First-principles data

Task: estimate the r²SCAN result for HfZr3N4O2 (space group Amm2).
Answer: ΔH_mix relative to Zr2N2O (I4/mmm) and Hf2N2O (I4/mmm) 1.267 meV atom⁻¹